First-principles data

According to ωB97M-V//ωB97X-D3(BJ), gaseous InCl(NHtBu) (name: (tert-butylamido)chloroindium) (remark: not checked against measurements) has an adiabatic electron affinity E_ea of 2.62 eV.
At the PBE0-D3(BJ)//ωB97X-D3(BJ) level, gaseous BMeBr2 (name: dibromo(methyl)borane) (remark: not checked against measurements) shows an adiabatic electron affinity E_ea of 0.44 eV and a VDE of the anion of 1.50 eV.
According to CCSD(T)//ωB97X-D3(BJ), gaseous GaO (name: gallium monoxide) has an adiabatic electron affinity E_ea of 2.64 eV.
At the r²SCAN-D4//ωB97X-D3(BJ) level, gaseous NiMe (name: methylnickel) (remark: not checked against measurements; a ground state's spin is unsure) shows an adiabatic electron affinity E_ea of 0.59 eV and a VDE of the anion of 0.65 eV.
According to CCSD(T)//ωB97X-D3(BJ), gaseous CF3CH2OH (name: 2,2,2-trifluoroethanol) (remark: not checked against measurements; the ion is at best metastable) has an adiabatic electron affinity (optimised anion fragmented but still loosely held together) of -0.30 eV and an anion VDE (anion is a weakly bound complex of fragments) of 4.79 eV.
At the PBE0-D3(BJ)//ωB97X-D3(BJ) level, gaseous C2H3 (name: vinyl radical) (remark: this method's mean absolute error is over its lab check's limit) shows an adiabatic electron affinity E_ea of 0.52 eV.
According to PBE0-D3(BJ)//ωB97X-D3(BJ), gaseous Mo(PMe3)2 (name: bis(trimethylphosphine)molybdenum) (remark: not checked against measurements; a ground state's spin is unsure; more diffuse functions might bind the anion more; the ion is at best metastable) has an adiabatic electron affinity E_ea of 0.09 eV and a VDE of the anion of 0.24 eV.
According to B2GP-PLYP-D3(BJ)//ωB97X-D3(BJ), gaseous ZrCp(OH) (name: (cyclopentadienyl)(hydroxo)zirconium) (remark: not checked against measurements; a ground state's spin is unsure) has an adiabatic electron affinity E_ea of 0.20 eV and a VDE of the anion of 0.29 eV.
At the PBE0-D3(BJ)//ωB97X-D3(BJ) level, gaseous IrBr (name: iridium monobromide) (remark: not checked against measurements; includes a large, rough spin-orbit shift; a ground state's spin is unsure) shows an adiabatic electron affinity E_ea of 1.92 eV and a VDE of the anion of 2.10 eV.
According to CCSD(T)//ωB97X-D3(BJ), gaseous IrI (name: iridium monoiodide) (remark: not checked against measurements; a ground state's spin is unsure) has an adiabatic electron affinity E_ea of 2.02 eV.
According to PBE0-D3(BJ)//ωB97X-D3(BJ), gaseous ZnMe(NC4H8) (name: methyl(pyrrolidino)zinc) (remark: not checked against measurements; the ion is at best metastable) has an adiabatic electron affinity E_ea of -0.22 eV and a VDE of the anion of 0.67 eV.
At the B2GP-PLYP-D3(BJ)//ωB97X-D3(BJ) level, gaseous SiEt (name: ethylsilicon) shows an adiabatic electron affinity E_ea of 0.81 eV.
According to ωB97M-V//ωB97X-D3(BJ), gaseous YCl(SMe) (name: chloro(methanethiolato)yttrium) (remark: not checked against measurements) has an adiabatic electron affinity E_ea of 1.36 eV.
At the CCSD(T)//ωB97X-D3(BJ) level, gaseous RuCpH (name: (cyclopentadienyl)hydridoruthenium) (remark: not checked against measurements; a ground state's spin is unsure) shows an adiabatic electron affinity E_ea of 0.54 eV and a VDE of the anion of 0.71 eV.
At the r²SCAN-D4//ωB97X-D3(BJ) level, gaseous BF2I (name: difluoroiodoborane) (remark: not checked against measurements) shows an adiabatic electron affinity E_ea of 0.51 eV and a VDE of the anion of 2.06 eV.
According to B2GP-PLYP-D3(BJ)//ωB97X-D3(BJ), gaseous ZnH(OEt) (name: ethoxohydridozinc) (remark: not checked against measurements; the ion is at best metastable) has an adiabatic electron affinity E_ea of -0.13 eV and a VDE of the anion of 0.80 eV.